Simulation summary

compound	case	functional	remark	mean high-frequency relative permittivity
Pca2₁ Hf0.5Zr0.5O2 with Zn on 3.12% and W on 3.12% of the cation sites	stress-free, one quasi-random Hf15Zr15ZnWO64 cell	PBEsol	not checked against measurements	5.41
Ba/Mo co-doped tetragonal HfO2 (P42/nmc) with 3.12% Ba and 3.12% Mo on the cation sites	stress-free, one quasi-random Hf30BaMoO64 cell	r2SCAN	not checked against measurements; the tetragonal cell is distorted, and is tetragonal only on average	4.75
Pca2₁ Hf0.5Zr0.5O2 with Y on 9.38% and V on 9.38% of the cation sites	stress-free, one quasi-random Hf13Zr13Y3V3O64 cell	r²SCAN+rVV10	not checked against measurements; the polar phase is strongly distorted	5.04
Pca2₁ HfO2 with Sr on 3.12% and Nb on 6.25% of the cation sites	stress-free, one quasi-random Hf29Nb2SrO64 cell	PBEsol	not checked against measurements	5.24
polar Pca2₁ phase of Hf0.25Zr0.75O2 with 3.12 cat.% Ba and compensating vacancies on 1.56% of O sites	stress-free, one quasi-random Zr24Hf7BaO63 cell	LDA	not checked against measurements	5.40
HfO2:La,Mo (12.5 and 6.25 cat%, respectively) in the monoclinic P21/c phase	stress-free, one quasi-random Hf26La4Mo2O64 cell	r2SCAN	not checked against measurements; the monoclinic phase is strongly distorted	4.68
polar orthorhombic (Pca21) HfO2 with Y on 12.5% of the cation sites and compensating vacancies on 3.12% of the O sites, with the dopants filling adjacent cation planes in turn, normal to the polar phase's b axis	stress-free, Hf28Y4O62 cell	r²SCAN+rVV10	not checked against measurements	4.60
strontium-doped tetragonal Hf0.5Zr0.5O2 (space group P42/nmc) with Sr on 6.25% of its cation sites and compensating vacancies on 3.12% of its O sites	clamped to the polar phase's (001) plane at +2% biaxial strain, in its own lowest orientation, one quasi-random Hf15Zr15Sr2O62 cell	LDA	not checked against measurements; the tetragonal cell is distorted, and is tetragonal only on average	5.17